Computed values

[r²SCAN] Ni4AgS8 in F-43m, no. 216, (001) face, 4.8 Å thick layer: mean distance to the nearest neighbour = 2.219 Å, distance between the film's outermost nuclei = 2.580 Å, shortest distance between two atoms = 2.195 Å
[PET-OMat-S (machine-learned potential)] Ir2CoAl4 in R-3m, no. 166, point defect Ir_{Al}[0] (13-fold site), relative to the pure elements, supercell of 28 atoms: formation energy = 2.08 eV
[HSE06] Ti3Ta4NbC4 in P3m1: density of states within about 0.4 eV of the Fermi level = 0.445 states/eV per atom
[PBEsol0] SrGa4O7 in Pmn21, no. 31, point defect Sr_{i}[0], supercell size: 48 atoms: computed widest gap near the Fermi level = 3.740 eV, computed gap between filled and empty levels = 3.740 eV
[HISS] BaScAuS3 in P21/m, (010) surface, 9.8 Å film (remark: doubtful: it includes the strain energy of another functional's geometry): surface energy = 0.44 J/m²
[r²SCAN] Ca3MgIn in Cmcm, no. 63: lattice constant a = 5.496 Å, lattice constant b = 21.16 Å, lattice constant c = 5.498 Å, density = 2.695 g/cm³, mean distance to the nearest neighbour = 3.345 Å, shortest distance between two atoms = 3.338 Å
[PBEsol] Cs2RbI3 in Immm, (100) surface, 10.6 Å film: electron affinity = 1.69 eV
[PBEsol] MnCoZn2 in P4mm, no. 99, point defect Zn_{Mn}[0], relative to the pure elements, supercell of 32 atoms (remark: doubtful: it relaxed to a cell whose proportions differ from the given one's by over 8%): formation energy = 0.55 eV
[r²SCAN] Hf2TiGeO8 in Pmmm, no. 47, point defect V_{O}[0] (next to 1 Hf and 2 Ti), relative to the pure elements, supercell of 36 atoms (remark: doubtful): formation energy = 5.75 eV
[HSEsol] Mo4Cr5 in I4/mmm, (110) surface, 18.9 Å film: computed band gap = 0.00 eV
[PBEsol] Pb5SnSe3Te3 in Cm, no. 8, point defect Sn_{Te}[0] (site 1 of 3), relative to the pure elements, supercell of 36 atoms (remark: doubtful): formation energy = 1.79 eV
[vdW-DF] Sr2P in R-3m, no. 166: density of states within about 0.2 eV of the Fermi level = 0.371 states/eV per atom, mean Fermi velocity = 4.750 10⁵ m/s